Calculated properties

bare Ru(0001) versus α-cristobalite SiO2(101) with 4.9 Si-H per nm², initial uptake of tricarbonyl(trimethylenemethane)ruthenium after the inhibitor (dimethylamino)trimethylsilane (100 Pa; a layer with a one-molecule gap in each cell wherever it stays), gas-phase precursor at a pressure of 10 Pa by transition-state theory on rev-vdW-DF2//r²SCAN+rVV10 (no better than guessing on published processes) (remark: this method missed its lab check on sticking probabilities; first steps on ideal surfaces, not a film's selectivity; this approach missed its lab check on selectivity; uptake on H-terminated cristobalite may be too high; uptake on Ru(0001) may be too high) -> log10 of the uptake rate on Ru(0001) over that on H-terminated cristobalite (150 °C) 22.6, log10 of the uptake rate on Ru(0001) over that on H-terminated cristobalite (250 °C) 18.9, log10 of the uptake rate on Ru(0001) over that on H-terminated cristobalite (350 °C) 16.3